Computed values

[TPSS] Ba2TiPbO6 (Amm2), (001) biaxial strain, ε_∥ = +3%, ε_⊥ = 0: computed energy band gap = 0.4 eV
[r2SCAN+rVV10] ScNb2VB4 (P1): mean atomic volume = 11 Å3/atom